Computed values

1. hafnium titanium vanadium nitride Hf₄TiVN₄ in Cm, no. 8: DFT (PBEsol) volume 12.5 Å³ per atom
2. K₅HCl₄ in R3̄m, no. 166: PET-MAD-S 1.6 (machine-learned potential) (remark: without LO-TO splitting) top optical phonon 630 cm⁻¹